| formula | system | theory | remark | quadrupole coupling C_Q of ¹⁷O [MHz] | field-gradient asymmetry η |
|---|---|---|---|---|---|
| amorphous InGaZnO4 of low density (4.75 g/cm³) | O atom (neighbours Ga at 1.88 Å (which has 4 O), Ga at 1.95 Å (4 O), Ga at 2.02 Å (4 O); 1.68 Å from the defect) at an O vacancy (charge +2; the missing O was bonded to 1 In and 2 Ga; nearest metals Ga at 1.9 Å, Ga at 2.0 Å, In at 2.4 Å, Ga at 3.3 Å and Ga at 3.5 Å) | r²SCAN | such values missed their lab check; a learned potential made the glass | 5.83 | 0.30 |